CsIn3 in F222, Pb substituting for In (Pb_In) (6-fold site), 1 out of 18 / AM05 (remark: doubtful: it includes the strain energy of another functional's geometry) / substitution energy E_sub: 0.32 eV
YAsTe in Pnma / BEEF-vdW / computed energy band gap: 0.00 eV
Y2CS in R-3m, neutral C-on-S antisite, 28-atom cell / DFT-r2SCAN / average outward movement of the atoms coordinating the defect site: -0.140 Å / greatest distance moved by any host atom: 0.143 Å
Fr3CuAg2Sb2 in C2/m / N12 / elastic Debye temperature θD: 100.1 K
La4Te7 in Cmm2, Br substituting for Te (Br_Te) (5-fold site), 1 out of 21 / DFT-HSE06 (remark: doubtful) / substitution energy E_sub: -0.22 eV
Pt2Pd8MgInGe2 in I4/mmm / PET-OMat-S (machine-learned potential) / ΔHf: -0.50 eV atom⁻¹
geikielite (magnesium titanate), (10-11)-oriented surface, 8.3 Å thin film / DFT-HSE06 / mean NN distance: 1.852 Å / film thickness measured between the outermost atomic centers: 7.752 Å / smallest interatomic separation: 1.729 Å
MgB2C2 in Pnnm, neutral Mg vacancy defect (v_Mg), supercell size: 60 atoms, reference: pure elements / DFT-r2SCAN / defect formation enthalpy ΔHf: 2.89 eV
CeIrSb (010) surface in Pnma, 9.1 Å thin film / MS-B86bl (remark: doubtful: the gap is so narrow that the bands may be crossed or inverted) / computed energy band gap: 0.02 eV
scheelite-type LuVO4 in I41/a, (101) surface, 9.0 Å film / DFT-r2SCAN / EA: 3.10 eV
PdAuIn2 in P4/mmm / DFT (LDA) (remark: doubtful: it includes the strain energy of another functional's geometry) / ΔHf: -0.29 eV atom⁻¹
Ca8Sb5P in I-4, neutral B interstitial (B_i), supercell size: 28 atoms / TASK / DOS near EF (about ±0.4 eV): 0.337 states/eV per atom